Calculated properties

Within optB88-vdW//r2SCAN+rVV10, tetrakis(ethylmethylamido)hafnium adsorbed on a full inhibitor layer of 3-hexyne (bound by hexyne → C6H9* + ½ H2; 3.4 per nm²) on clean W(110) (lateral cell area: 1.48 nm²) (remark: not checked against measurements) is found to have a molecular ΔE_ads (negative for binding) of -1.06 eV.
Within ωB97M-V//r2SCAN+rVV10, (cyclopentadienyl)tris(dimethylamido)hafnium adsorbed on a full inhibitor layer of HCOOH (bound by HCOOH + OH* → CHO2* + H2O; 6.7 per nm²) on a-HfO2 with an OH site density of 6.7 sites/nm² (lateral cell area: 1.19 nm²) (remark: not checked against measurements; one patch of a glass that a learned potential made) is found to have a molecular ΔE_ads (negative for binding) of -1.18 eV.
MoF6 adsorbed on a full inhibitor layer of ethanol (bound by EtOH + OH* → C2H5O* + H2O; 5.4 per nm²) on a-Al2O3 with an OH site density of 7.2 sites/nm² (lateral cell area: 1.11 nm²) was studied in HSE06-D3(BJ)//r2SCAN+rVV10 (remark: not checked against measurements; one patch of a glass that a learned potential made; the adsorbed precursor has a lower state, perhaps behind a barrier; the slab has a lower form), where its molecular ΔE_ads (negative for binding) equals -0.45 eV.
Within HSE06-D3(BJ)//r2SCAN+rVV10, RuO4 adsorbed on a-SiO2 with an OH site density of 4.1 sites/nm² (lateral cell area: 1.45 nm²) (remark: not checked against measurements; one patch of a glass that a learned potential made; the slab has a lower form) is found to have a molecular ΔE_ads (negative for binding) of -0.70 eV.
Tricarbonyl(trimethylenemethane)ruthenium adsorbed on a full inhibitor layer of N,N-dimethylaniline (bound by PhNMe2 → C8H10N* + ½ H2; 2.2 per nm²) on pristine TiN(100) (lateral cell area: 1.78 nm²) was studied in optB88-vdW//r2SCAN+rVV10 (remark: not checked against measurements; its electronic state is in doubt), where its molecular ΔE_ads (negative for binding) equals -0.69 eV.
MoO2Br2 adsorbed on a full inhibitor layer of acetic acid (bound by AcOH + NH2* → C2H3O2* + NH3; 4.3 per nm²) on amorphous Si3N4 with 4.3 NH2 and 4.3 NH per nm² (1.16 nm² cell) was studied in rev-vdW-DF2//r2SCAN+rVV10 (remark: not checked against measurements; one patch of a glass that a learned potential made; the slab has a lower form), where its molecular ΔE_ads (negative for binding) equals -0.74 eV.
Within optB88-vdW//r2SCAN+rVV10, H2 adsorbed on a full inhibitor layer of 3-hexyne (bound by hexyne → C6H9* + ½ H2; 3.2 per nm²) on clean Ru(0001) (lateral cell area: 1.57 nm²) (remark: r2SCAN+rVV10 missed its lab check on layers' densities and losses) is found to have a molecular ΔE_ads (negative for binding) of -0.09 eV.
Within rev-vdW-DF2//r2SCAN+rVV10, tetrakis(dimethylamido)hafnium adsorbed on a full inhibitor layer of trimethoxy(propyl)silane (bound by Si(nPr)(OMe)3 + H* → SiC5H13O2* + CH4O; 2.0 per nm²) on a-TiO2 with an OH site density of 4.1 sites/nm² (lateral cell area: 1.46 nm²) (remark: not checked against measurements; one patch of a glass that a learned potential made) is found to have a molecular ΔE_ads (negative for binding) of -0.80 eV.
1-hexyne adsorbed on clean Mo(110) (lateral cell area: 1.12 nm²) was studied in RPBE//r2SCAN+rVV10 (remark: not checked against measurements), where its molecular ΔE_ads (negative for binding) equals -2.84 eV.
Within r2SCAN+rVV10, tetrakis(ethylmethylamido)hafnium adsorbed on amorphous MoO3 with 4.1 OH/nm² (model of the native oxide on Mo) (lateral cell area: 1.46 nm²) (remark: not checked against measurements; an electron probably moves on adsorption; one patch of a glass that a learned potential made) is found to have a molecular ΔE_ads (negative for binding) of -2.21 eV.
NH3 adsorbed on a full inhibitor layer of acetylacetone (enol) (bound by Hacac → C5H7O2* + ½ H2; 2.7 per nm²) on clean Cu(111) (lateral cell area: 1.48 nm²) was studied in r2SCAN+rVV10 (remark: this method missed its lab check on layers' densities and losses; includes a rearrangement of the surface), where its molecular ΔE_ads (negative for binding) equals -0.69 eV.
Within HSE06-D3(BJ)//r2SCAN+rVV10, bis(ethylcyclopentadienyl)ruthenium adsorbed on a full inhibitor layer of butylphosphonic acid (bound by BuPO3H2 + OH* → PC4H10O3* + H2O; 4.5 per nm²) on hydroxylated m-ZrO2(-111), bridging OH coverage 4.5 nm⁻² (lateral cell area: 1.33 nm²) (remark: not checked against measurements; the reference layer relaxed to a lower form) is found to have a molecular ΔE_ads (negative for binding) of -0.78 eV.